[MACE-MPA-0 (machine-learned potential)] Sr3HfTaNbO9 (space group Amm2) (remark: doubtful: the cell and its end members may not have kept one structure): excess enthalpy over a mechanical mixture of Cmmm Sr3HfNb2O9 and Cmmm Sr3HfTa2O9 = -5.027 meV per atom